diamond cubic Si (space group Fd-3m), Sb on Si's site next to a vacancy of Si, charge 0, spin 1/2, about Cs symmetry, nucleus: Si with 4 Si at 2.36 Å, 5.92 Å from the atom with the most spin by hybrid DFT (HSE06) (remark: the ground state is unsure) => net spin within the atom's Voronoi cell 0.016 electrons, l = 0 projected spin population in the atom's PAW sphere 0.001 electrons, atomic p spin population ρp (PAW sphere) 0.006 electrons, d-orbital spin population in the atom's PAW sphere 0.001 electrons
4H-SiC, O_C defect, 4H polytype, charge +1, spin 1/2, on the hexagonal site of C, about Cs symmetry, nucleus: Si with 3 C at 1.85 Å, with the most spin by DD-PBE0 on HSE06 geometries => net spin within the atom's Voronoi cell 0.415 electrons
monoclinic HfO2 (space group P21/c), Fe_i defect, charge 0, spin 1, about C1 symmetry, nucleus: Hf with 7 O at 2.09 to 2.25 Å and 1 Fe at 2.62 Å, 2.62 Å from the atom with the most spin by r²SCAN on HSE06 geometries => net spin within the atom's Voronoi cell -0.083 electrons